| crystal | symmetry | theory | formation energy from the elements [eV per atom] | experiment |
|---|---|---|---|---|
| potassium chloride | - | DFT-r2SCAN | -2.2 | formation enthalpy = -436.7 kJ/mol (cubic) |
| Ca2Si2AsP3 | C2 | DFT-r2SCAN | -0.8 | - |
| BaSr2O3 | Immm | DFT-r2SCAN | -2.9 | - |
| Co2P5O16 | P2/c | r2SCAN+U | -2.0 | - |
| hexagonal Fe3Sn | - | DFT-r2SCAN | 0.1 | - |
| Zr6ZnSn | Fm-3m | DFT-r2SCAN | -0.3 | - |
| LiBe4Al | F-43m | DFT-r2SCAN | 0.0 | - |
| spinel Y2MgS4 | - | DFT-r2SCAN | -2.2 | - |
| Li3FeSiO5 | Pna2_1 | r2SCAN+U | -2.5 | - |
| Lu6Mn23 | Fm-3m | DFT-r2SCAN | -0.1 | - |
| AgAl5S8 | F-43m | DFT-r2SCAN | -1.1 | - |
| LiGaAs2O7 | C2 | DFT-r2SCAN | -1.7 | - |
| silver metagermanate | P2_12_12_1 | r2SCAN+rVV10 | -1.0 | - |
| VTcGa | I4mm | DFT-r2SCAN | -0.4 | - |
| MoZn3 | Pm-3m | DFT-r2SCAN | -0.1 | - |
| pyroxene CaNiGe2O6 | - | r2SCAN+U | -2.2 | - |
| Zr6Os7Ga16 | Fm-3m | MS2 | -0.4 | - |
| Nb2Cr2C3 | P4/mmm | DFT-PBEsol | -0.1 | - |
| BaCu2S2 | I4/mmm | DFT-r2SCAN | -1.1 | - |
| La11Mg9Ag4 | Cmmm | DFT-r2SCAN | -0.2 | - |
| Pd2S3 | Pmmn | rev-vdW-DF2 | -0.3 | - |
| MgCdGe2P4 | I-4 | DFT-r2SCAN | -0.3 | - |
| K2NaInAs2 | Ibam | r2SCAN+rVV10 | -0.7 | - |
| Al8SbAs7 | F-43m | DFT-r2SCAN | -0.6 | - |
| BaTeS3 | Pnma | DFT-r2SCAN | -1.1 | - |
| cadmium oxide | Fm-3m | DFT-r2SCAN | -1.3 | formation enthalpy = -258.2 kJ/mol (monteponite) |
| CeYRh4 | F-43m | DFT-r2SCAN | -0.7 | - |
| Sm2Co2Ga | Immm | DFT-PBEsol | -0.3 | - |
| Ca2AlCrO5 | Ima2 | DFT-r2SCAN | -3.1 | - |
| copper magnesium tin sulfide | I-42m | HSEsol | -0.7 | - |
| K2NiF4-type Ca2GeO4 | I4/mmm | DFT-r2SCAN | -2.7 | - |
| Co3Pt5 | Cmmm | DFT-r2SCAN | -0.1 | - |